First-principles data

(11-20)-oriented trigonal GaAl2P3 surface in P3m1, d_slab = 3.9 Å by DFT-r2SCAN → electron affinity 3.66 eV
SnPbSSe, freestanding sheet by PET-OMat-S (machine-learned potential) → energy of mixing from Sn2SSe and Pb2SSe as such sheets -1.663 meV/atom
tetragonal ordered ZrGe0.5Si0.5O4 in I-4, neutral vacancy on the Zr sublattice (site 2 of 2), 24-atom supercell, referenced to the pure elements by DFT-PBE → formation energy 16.56 eV
rhombohedral ordered ZnS0.5Se0.5 in R3m, Bi-on-Se substitution, on 1 of 7 sublattice sites by DFT-PBEsol (remark: doubtful: the moment doesn't fit the electron count, so bands are partly filled on this k-mesh) → net spin moment of the cell 0.778 μB, largest spin moment on one atom 0.136 μB